Calculated properties

| Crystal | Symmetry | System | Functional | Remark | Energy of substitution [eV] |
|---|---|---|---|---|---|
| KCdCO$_3$F | P$\bar{6}$c2 | N replacing O (N$_{\mathrm{O}}$), substituted fraction x = 1/18 | HSE06 | doubtful: it includes the strain energy of another functional's geometry | 4.55 |
| SrLa$_3$Ti$_4$O$_{12}$ | Pmm2 | Cl replacing O (Cl$_{\mathrm{O}}$) (site 2 of 6), substituted fraction x = 1/24 | SevenNet-l3i5 (machine-learned potential) | - | 4.37 |
| Ba$_5$Ta$_4$O$_{15}$ | P$\bar{3}$m1 | P replacing O (P$_{\mathrm{O}}$) (site 1 of 3), substituted fraction x = 1/15 | HSE06 | doubtful: it includes the strain energy of another functional's geometry | 7.21 |
| Ru$_6$NiAl$_7$ | R$\bar{3}$ | In replacing Al (In$_{\mathrm{Al}}$) (next to 2 Ni and 6 Ru), substituted fraction x = 1/14 | HSE06 | doubtful: it includes the strain energy of another functional's geometry | 2.06 |
| Ti$_3$AgS$_6$ | P$\bar{3}$1c | Se replacing S (Se$_{\mathrm{S}}$), substituted fraction x = 1/24 | r²SCAN | - | 0.39 |
| Ga8Te4Se3S | P1 | Bi substituting for Se (site 2 of 3), 1 in 6 | LDA | doubtful: it includes the strain energy of another functional's geometry | 1.68 |
| IrSn | P$\bar{3}$m1 | Zn replacing Sn (Zn$_{\mathrm{Sn}}$), substituted fraction x = 1/18 | HSE06 | doubtful: it includes the strain energy of another functional's geometry | 1.44 |
| ordered PbS$_{0.2}$Se$_{0.4}$Te$_{0.4}$ | Fmm2 | Br replacing Te (Br$_{\mathrm{Te}}$) (site 1 of 2), substituted fraction x = 1/6 | r²SCAN | doubtful | -0.27 |
| BS$_{2}$ | P2$_{1}$/c | zinc dopant on a boron site (site 2 of 2), 1 in 8 | HSE06+D3(BJ) | doubtful: it includes the strain energy of another functional's geometry | 1.41 |
| Zn$_7$S$_4$Se$_3$ | R3 | As replacing Se (As$_{\mathrm{Se}}$), substituted fraction x = 1/6 | PBEsol | - | 2.23 |
| SiO$_2$ (silicon(IV) oxide) | P6$_3$22 | Au replacing Si (Au$_{\mathrm{Si}}$), substituted fraction x = 1/12 | r²SCAN | - | 13.39 |
| rock-salt titanium(IV) carbide | - | Na replacing Ti (Na$_{\mathrm{Ti}}$), substituted fraction x = 1/16 | r²SCAN+D3(BJ) | - | 7.91 |
| Ti$_6$RuCo$_3$Cu$_2$ | P4mm | Ag replacing Ru (Ag$_{\mathrm{Ru}}$), substituted fraction x = 1/4 | vdW-DF2 | doubtful: it includes the strain energy of another functional's geometry | 2.28 |
| wurtz-stannite Cu$_2$CdSiS$_4$ | - | Te replacing S (Te$_{\mathrm{S}}$) (site 2 of 3), substituted fraction x = 1/16 | optB86b-vdW | doubtful: it includes the strain energy of another functional's geometry | 1.46 |
| Cu3Au-type Pd$_3$Sn | - | Ta replacing Pd (Ta$_{\mathrm{Pd}}$), substituted fraction x = 1/24 | r²SCAN | doubtful | 1.13 |
| α-tungsten diphosphide | - | Cl replacing P (Cl$_{\mathrm{P}}$) (6-fold site), substituted fraction x = 1/24 | r²SCAN | - | 2.38 |
| Sr$_3$Ga$_3$Ge$_2$TaO$_{14}$ | P321 | Fe replacing Ge (Fe$_{\mathrm{Ge}}$), substituted fraction x = 1/4 | PBEsol | - | 2.65 |
| Mg$_2$RuGa | P6$_3$/mmc | Mn replacing Ru (Mn$_{\mathrm{Ru}}$), substituted fraction x = 1/8 | HSE06 | doubtful | 1.17 |
| MoVS$_3$Se | P1 | Ta replacing Mo (Ta$_{\mathrm{Mo}}$) (next to 4 S and 2 Se), substituted fraction x = 1/4 | SevenNet-l3i5 (machine-learned potential) | doubtful: it includes the strain energy of another functional's geometry | -0.41 |
| K$_5$PdO$_2$Br | P4/mmm | Sr replacing K (Sr$_{\mathrm{K}}$) (10-fold site), substituted fraction x = 1/20 | r²SCAN+rVV10 | - | -0.52 |
| Sr5Zn6 | C2/m | Mg substituting for Zn (site 3 of 3), 1 in 18 | MACE-MPA-0 (machine-learned potential) | - | 0.48 |
| Y6PAs5 | C2/m | Zr substituting for Y (site 1 of 2), 1 in 18 | OFR2 | doubtful: it includes the strain energy of another functional's geometry | 0.88 |
| 4H-zinc monosulfide | - | C replacing S (C$_{\mathrm{S}}$) (site 1 of 2), substituted fraction x = 1/16 | PBEsol | doubtful | 6.05 |
| Cs$_3$H$_2$Br | P$\bar{3}$m1 | Rb replacing Cs (Rb$_{\mathrm{Cs}}$) (next to 6 H), substituted fraction x = 1/12 | AM05 | doubtful: it includes the strain energy of another functional's geometry | 0.10 |
| TaSn$_4$S$_6$Se$_4$ | P3m1 | Bi replacing Sn (Bi$_{\mathrm{Sn}}$) (site 2 of 4), substituted fraction x = 1/12 | rVV10 | - | 0.98 |
| L12 TiIr$_3$ | Pm$\bar{3}$m | Ag replacing Ir (Ag$_{\mathrm{Ir}}$), substituted fraction x = 1/24 | PBEsol | - | 1.50 |
| Ti$_3$WAl$_2$C$_2$ | P3m1 | Zr replacing Ti (Zr$_{\mathrm{Ti}}$) (site 2 of 3), substituted fraction x = 1/12 | BEEF-vdW | doubtful: it includes the strain energy of another functional's geometry | 0.40 |
| Ir$_2$CoNiAl$_4$ | P4/mmm | Ag replacing Ni (Ag$_{\mathrm{Ni}}$), substituted fraction x = 1/4 | MACE-MPA-0 (machine-learned potential) | - | 1.34 |
| ZrV2B2 | I4/mmm | Ta substituting for V, 1 in 10 | PET-MAD-S 1.6 (machine-learned potential) | - | 0.62 |
| Ti$_4$Mn$_3$Rh | Pmmm | Cu replacing Mn (Cu$_{\mathrm{Mn}}$) (site 1 of 2), substituted fraction x = 1/12 | PBEsol | - | 0.54 |
| TiIrGe | P$\bar{6}$2c | Sb replacing Ge (Sb$_{\mathrm{Ge}}$), substituted fraction x = 1/12 | PBEsol | - | 0.66 |
| δ-Al3Ni2 | P-3m1 | Mn substituting for Al (6-fold site), 1 in 18 | r²SCAN+rVV10 | - | 1.21 |